Within PBEsol, layered hexagonal AlN, held flat, with Si substituted on 6.25% of cation sites and 2.08% of cation sites left vacant for charge compensation (epitaxially strained to the (0001) plane of the wurtzite phase at +1% biaxial strain, single Al<sub>44</sub>Si<sub>3</sub>N<sub>48</sub> SQS) (remark: not checked against measurements) is found to have an energy relative to the wurtzite film of 302.1 meV per formula unit.
layered hexagonal (held flat) AlN with Mg on 8.33% of the cation sites and Ti on 8.33% of the cation sites (clamped to the wurtzite phase's (0001) plane at +1% biaxial strain, one quasi-random Al40Mg4Ti4N48 cell) was studied in PBEsol (remark: not checked against measurements), where its energy relative to the wurtzite film equals 215.0 meV per formula unit.
Within r²SCAN+rVV10, layered hexagonal AlN alloyed with Ca and Hf (16.7% and 16.7% of the cation sublattice, respectively), flat layers imposed (epitaxially strained to the (0001) plane of the wurtzite phase at +3% biaxial strain, single Al<sub>32</sub>Ca<sub>8</sub>Hf<sub>8</sub>N<sub>48</sub> SQS) (remark: not checked against measurements) is found to have an energy relative to the wurtzite film of 149.0 meV per formula unit.
layered hexagonal AlN alloyed with Zn and Hf (16.7% and 16.7% of the cation sublattice, respectively), flat layers imposed (epitaxially strained to the (0001) plane of the wurtzite phase at -3% biaxial strain, single Al<sub>32</sub>Zn<sub>8</sub>Hf<sub>8</sub>N<sub>48</sub> SQS) was studied in PBEsol (remark: not checked against measurements), where its energy relative to the wurtzite film equals 488.4 meV per formula unit.